| crystal | symmetry | method | remark | orientationally averaged effective hole mass (harmonic average) [m₀] |
|---|---|---|---|---|
| rhombohedral ordered In₀.₇₅Ga₀.₂₅Te₀.₅Se₀.₅ | No. 160 | r2SCAN+rVV10 | doubtful: the gap is so narrow that the bands may be inverted | 0.243 |
| tetragonal ordered AgGa₀.₅Al₀.₅O₂ | No. 82 | vdW-DF | doubtful | 2.702 |